Computed values

DFT-PBE predicts that SrPbZrTiO6 (space group Pm) has a lattice parameter a of 4.255 angstrom, a cell parameter along the b axis of 4.056 angstrom, a lattice parameter c of 8.073 angstrom, a volumetric mass density of 6.316 g/cm^3, an average nearest-neighbour interatomic distance of 2.062 angstrom and a cell angle beta (conventional cell) of 90.03 degrees.
LAK predicts that Pb4Sn3S5Se2 (space group R3m) (remark: doubtful: it includes the strain energy of another functional's geometry) has an E_f of -0.6 eV per atom.
DFT-PBEsol gives HfTi3O8 (space group Immm) (remark: doubtful) a m_e* of 0.99 m₀.
DFT-PBEsol predicts that CsKSiF6 (space group F-43m) (under uniaxial strain of +0.75% in the [110] direction) has an atomic volume of 17 A^3/atom.
DFT (LDA) gives YZn3PAs2 (space group P-6m2) a harmonic average of the effective mass of holes over crystal directions of 0.130 m₀.
DFT-PBEsol gives Fe3Ni5Pt8 (space group Amm2) a volumetric mass density of 16.06 g/cm^3, an average nearest-neighbour interatomic distance of 2.615 angstrom, a lattice parameter a of 2.682 angstrom, a cell parameter along the b axis of 5.371 angstrom, a lattice parameter c of 29.03 angstrom and a mean bond length between the Ni site and its 12 nearest neighbours of 2.639 angstrom.
DFT-PBE predicts that TiIrCo2Si4 (space group Pm) (at 12 GPa) has a density of electronic states g(E) within roughly 0.2 eV on either side of the Fermi level of 0.664 states/eV per atom.
DFT-PBEsol gives Ru4RhCo3 (space group Pmm2) a maximum first-shell Co–neighbour separation r_max of 2.649 angstrom.
MEAM (force field) gives Fe3Co (space group Cmmm) (under uniaxial strain of +1.5% in the [010] direction) an atomic volume of 12 A^3/atom.
hybrid DFT (HSE06) predicts that PtPdSe2S2 (space group P2_1/c) has a theoretical direct gap E_g,dir of 1.583 eV.
MACE-MPA-0 (machine-learned potential) gives Li2ZrWO6 (space group P4/m) an atomic volume of 12 A^3/atom.
r2SCAN+D3(BJ) gives AsScSe2Te (space group R3m) a volumetric mass density of 5.418 g/cm^3, an average nearest-neighbour interatomic distance of 2.722 angstrom, a lattice parameter a of 3.885 angstrom, a lattice parameter c of 28.52 angstrom and a mean bond length between the Sc site and its 6 nearest neighbours of 2.799 angstrom.